DFT results

| Formula | Symmetry | Case | Theory | Calculated bandgap [eV] |
|---|---|---|---|---|
| Rb4Te3Se | Pm | -1.5% biaxial strain in the (001) plane | M08-HX | 3.80 |
| B2 TiPd | Pm-3m, No. 221 | - | PBEsol | 0.00 |
| Heusler TiCo2Al | - | - | GW (G0W0 from PBEsol) | 0.00 |
| monoclinic C2Br3N | P21/c, No. 14 | at 1.5 GPa | HSE06+D3(BJ) | 4.47 |
| monoclinic NaP3O8 | C2/m, No. 12 | -2% uniaxial strain along [001] | QSGW | 9.48 |
| rhombohedral molybdenum indium oxide MoInO2 | R-3m, No. 166 | - | WC | 0.00 |
| trigonal In4Al2NAs5 | P3m1, No. 156 | at 1.5 GPa | revM06 | 1.31 |
| ZrTeFI | R3m | R3m order with 40% unlike pairs | evGW@r²SCAN | 1.78 |